First-principles data

crystal & symmetry & case & method & remark & result \\
\hline
diamond cubic Si & Fd-3m & Al on Si's site next to S on Si's site, charge 0, spin 1/2, about Cs symmetry, nucleus: Si with 3 Si at 2.32 Å, with the most spin & HSE06 hybrid DFT & the isotropic part lacks core polarization & smallest-magnitude principal value of the ²⁹Si hyperfine tensor -106 MHz; ²⁹Si A-tensor principal component of second-largest magnitude -106 MHz; ²⁹Si principal hyperfine coupling constant of largest magnitude -230 MHz \\
electron-impact ion-pair formation from gas-phase TaOI giving TaI⁺ and O⁻ & - & - & ωB97M-V//ωB97X-D3(BJ) & not checked against measurements; a ground state's spin is unsure & 0 K thermochemical threshold energy 13.72 eV \\